Computed values

AlCpI2 adsorbed on Al/Cu-terminated θ-CuAl2(101) by r²SCAN+rVV10//rev-vdW-DF2 (remark: the same calculation in rev-vdW-DF2 missed its lab check) -> adsorption energy (negative values indicate binding) -2.10 eV, formation energy w.r.t. Al(s) + CH4(g) + HI(g) + H2(g) 2.35 eV
AlH(CH3)2 on Al/Co-terminated CoAl(110) with 6.6 preadsorbed CH3 per nm², 0.91 nm² cell by optB88-vdW//rev-vdW-DF2 (remark: the same calculation in rev-vdW-DF2 missed its lab check on clean surfaces; the layer rearranges into a higher form than its reference, and a lower one may exist) -> adsorption energy (negative values indicate binding) -1.72 eV
Ir(acac)(CO)2 adsorbed on Ir(211) precovered with 7.7 CO per nm², 1.82 nm² cell, acac: acetylacetonate by optB88-vdW//rev-vdW-DF2 (remark: the same calculation in rev-vdW-DF2 missed its lab check on clean surfaces; an adsorbed state may be short-lived; it may split as it lands) -> adsorption energy (negative values indicate binding) -1.95 eV, coverage-induced change in adsorption energy from the clean surface (positive if weaker) 2.30 eV
Ru(hfac)2(CO)2 adsorbed on Ru(0001) precovered with 13.2 Al per nm², 1.59 nm² cell, hfac: hexafluoroacetylacetonate by rev-vdW-DF2 (remark: this method missed its lab check on clean surfaces; the surface itself rearranges; an adsorbed state may be short-lived; the search may have missed a lower arrangement of the layer) -> adsorption energy (negative values indicate binding) -2.64 eV
HNMe2 adsorbed on fluorinated α-Al2O3(0001), with 5.1 terminal F and 5.1 bridging F per nm², coverage 0.73 per nm², intact by RPBE-D3//r²SCAN+rVV10 (remark: not checked against measurements; a bond of the surface opens) -> E_ads (negative for stable adsorption) -1.63 eV
Al(CH3)3 adsorbed on Al-terminated Al3Ta(110) precovered with 3.6 N(CH3)2 per nm², 1.4 nm² cell by RPBE//rev-vdW-DF2 (remark: the same calculation in rev-vdW-DF2 missed its lab check on clean surfaces; it may split as it lands) -> adsorption energy (negative values indicate binding) 0.27 eV
Pt(MeCp)Me3 adsorbed on 4H-SiC(0001), with one H on each top Si atom, coverage 1.02 per nm², intact by rev-vdW-DF2//r²SCAN+rVV10 (remark: not checked against measurements) -> E_ads (negative for stable adsorption) -0.44 eV
CH3* on Al/Cu-terminated η2-CuAl(001), Miller indices in the b < c < a setting by rev-vdW-DF2 (remark: this method missed its lab check) -> adsorption energy (negative values indicate binding) -2.46 eV, formation energy w.r.t. CH4(g) + H2(g) 0.00 eV
HNMe2 adsorbed on α-cristobalite SiO2(101) with 4.9 Cl per nm², coverage 0.61 per nm², intact by ωB97M-V//r²SCAN+rVV10 (remark: not checked against measurements) -> E_ads (negative for stable adsorption) -0.38 eV
Pt(MeCp)Me3 adsorbed on fluorinated anatase TiO2(101), with 5.2 terminal F and 5.2 bridging F per nm², coverage 0.86 per nm², intact by rev-vdW-DF2//r²SCAN+rVV10 (remark: not checked against measurements; the gap nearly closes, so it's sensitive to the cell and method) -> E_ads (negative for stable adsorption) -0.76 eV
PH3 adsorbed on hydroxylated monoclinic ZrO2(001), with 7.5 bridging OH per nm², coverage 0.93 per nm², intact by rev-vdW-DF2//r²SCAN+rVV10 (remark: not checked against measurements) -> E_ads (negative for stable adsorption) -0.44 eV
MgCp2 adsorbed on bare hexagonal La2O3(0001), coverage 0.83 per nm², intact by r²SCAN+rVV10 (remark: not checked against measurements; partly dissociated, with a bond stretched by over 18%) -> E_ads (negative for stable adsorption) -1.31 eV
SiH(CH3)3 on Mo(110) with 10.7 preadsorbed F atoms per nm², 1.12 nm² cell by optB88-vdW//rev-vdW-DF2 (remark: the same calculation in rev-vdW-DF2 missed its lab check on clean surfaces; the layer rearranges into a higher form than its reference, and a lower one may exist; the layer has a lower arrangement that the search missed) -> adsorption energy (negative values indicate binding) -1.25 eV
Al(acac)Cl2 on the Al-terminated Ni2Al3(10-11) surface, acac: acetylacetonate by optB88-vdW//rev-vdW-DF2 (remark: the same calculation in rev-vdW-DF2 missed its lab check) -> adsorption energy (negative values indicate binding) -2.95 eV, energy of formation from Al(s), CH4(g), H2O(g), HCl(g) and H2(g) -2.28 eV
RuO4 adsorbed on aminated monoclinic HfO2 (001) with surface densities of 3.8 bridging NH2 and 3.8 bridging OH per nm², coverage 0.95 per nm², intact by r²SCAN+rVV10 (remark: not checked against measurements; the surface is metastable, as it has a lower form) -> E_ads (negative for stable adsorption) -0.78 eV
HNMe2 adsorbed on bare β-Si3N4(10-10), coverage 0.76 per nm², intact by r²SCAN+rVV10 (remark: not checked against measurements; a bond of the surface opens) -> E_ads (negative for stable adsorption) -2.81 eV
Al(CH3CH(CH2)CH3)3 adsorbed on Al/Ni-terminated NiAl(110) precovered with 1.2 iPr-amd per nm², 1.64 nm² cell, iPr-amd: N,N'-diisopropylacetamidinate by r²SCAN+rVV10//rev-vdW-DF2 (remark: the same calculation in rev-vdW-DF2 missed its lab check on clean surfaces; it may split as it lands) -> adsorption energy (negative values indicate binding) -0.65 eV
SiMe3(NMe2) adsorbed on amorphous Ta2O5 with 4.7 OH per nm², coverage 0.79 per nm², intact by RPBE-D3//r²SCAN+rVV10 (remark: not checked against measurements; one small patch, and a learned potential made the glass; the surface is metastable, as it has a lower form; at best metastable, as a reacted form is lower in r2SCAN+rVV10) -> E_ads (negative for stable adsorption) -1.26 eV
SiH2I2 on the bare AlN(10-10) surface, coverage 1.08 per nm², intact by r²SCAN+rVV10 (remark: not checked against measurements; at best metastable, as a reacted form is lower in r2SCAN+rVV10) -> E_ads (negative for stable adsorption) -3.29 eV
NiCp(NO) adsorbed on Ni-terminated δ-Ni2Si(100) (axes b < a < c) precovered with 7.6 H per nm², 1.05 nm² cell by rev-vdW-DF2 (remark: this method missed its lab check on clean surfaces; the layer rearranges into a higher form than its reference, and a lower one may exist) -> adsorption energy (negative values indicate binding) -2.35 eV
c-CH2CH2CH2CH2CH2/Rh(100) by RPBE//rev-vdW-DF2 (remark: the same calculation in rev-vdW-DF2 missed its lab check) -> adsorption energy (negative values indicate binding) 0.30 eV, formation energy w.r.t. CH4(g) + H2(g) 4.41 eV
GaMe3 adsorbed on Ge(111), with one Cl on each top Ge atom, coverage 0.80 per nm², intact by RPBE-D3//r²SCAN+rVV10 (remark: not checked against measurements) -> E_ads (negative for stable adsorption) -0.36 eV
Si2Cl6 on the bare GaAs(110) surface, coverage 0.74 per nm², intact by rev-vdW-DF2//r²SCAN+rVV10 (remark: the same calculation in r2SCAN+rVV10 missed its lab check; at best metastable, as a reacted form is lower in r2SCAN+rVV10) -> E_ads (negative for stable adsorption) -0.49 eV
SiMe3Cl adsorbed on bare zinc-blende ZnS(110), coverage 0.82 per nm², intact by RPBE-D3//r²SCAN+rVV10 (remark: the same calculation in r2SCAN+rVV10 missed its lab check) -> E_ads (negative for stable adsorption) -0.57 eV
AlH3(N(CH3)3) adsorbed on Al-terminated Al3Ti(110) precovered with 15.0 F per nm², 1.4 nm² cell by optB88-vdW//rev-vdW-DF2 (remark: the same calculation in rev-vdW-DF2 missed its lab check on clean surfaces; the surface itself rearranges; the layer rearranges into a lower form than its reference; an adsorbed state may be short-lived; it may split as it lands; may include a further rebuilding of the surface) -> adsorption energy (negative values indicate binding) -1.07 eV
HNMe2 adsorbed on Si(111), with one F on each top Si atom, coverage 0.87 per nm², intact by r²SCAN+rVV10 (remark: not checked against measurements; an idealized termination) -> E_ads (negative for stable adsorption) -0.66 eV
Si3H8 adsorbed on Si-terminated PtSi(011) (axes b < a < c) precovered with 15.8 Si per nm², 1.58 nm² cell by optB88-vdW//rev-vdW-DF2 (remark: the same calculation in rev-vdW-DF2 missed its lab check on clean surfaces; the search may have missed a lower arrangement of the layer) -> adsorption energy (negative values indicate binding) -0.66 eV, coverage-induced change in adsorption energy from the clean surface (positive if weaker) -0.07 eV
Sn(NMe2)4 adsorbed on hydroxylated wurtzite ZnO(0001), with 5.6 bridging OH per nm², coverage 0.92 per nm², intact by HSE06-D3//r²SCAN+rVV10 (remark: not checked against measurements; the slab has an unscreened polarization field; a bond of the surface opens) -> E_ads (negative for stable adsorption) -2.76 eV
adsorbed SiHCl3 on tetragonal MoSi2(112) (Si termination, 5.6 I/nm² preadsorbed), 1.24 nm² cell by r²SCAN+rVV10//rev-vdW-DF2 (remark: the same calculation in rev-vdW-DF2 missed its lab check on clean surfaces; the surface itself rearranges; the search may have missed a lower arrangement of the layer) -> adsorption energy (negative values indicate binding) -0.53 eV, coverage-induced change in adsorption energy from the clean surface (positive if weaker) -0.12 eV
atomically adsorbed fluorine on SiCl-covered TaSi2(10-12) (Si-terminated, initial SiCl coverage 2.6/nm²), 1.53 nm² cell by optB88-vdW//rev-vdW-DF2 (remark: the same calculation in rev-vdW-DF2 missed its lab check on clean surfaces) -> adsorption energy (negative values indicate binding) -5.13 eV, coverage-induced change in adsorption energy from the clean surface (positive if weaker) -0.04 eV
Sc(Me-amd)Cp2 adsorbed on Al/Sc-terminated Al3Sc(111) precovered with 15.3 Al per nm², 2.03 nm² cell, Me-amd: N,N'-dimethylacetamidinate by RPBE//rev-vdW-DF2 (remark: the same calculation in rev-vdW-DF2 missed its lab check on clean surfaces; the surface itself rearranges; the layer rearranges into a higher form than its reference, and a lower one may exist) -> adsorption energy (negative values indicate binding) 0.31 eV
Hf(NMe2)4 adsorbed on GaN(0001), with three F for every four top Ga atoms, coverage 0.95 per nm², intact by rev-vdW-DF2//r²SCAN+rVV10 (remark: not checked against measurements; partly dissociated, with a bond stretched by over 18%; the slab has an unscreened polarization field; a bond of the surface opens) -> E_ads (negative for stable adsorption) -4.34 eV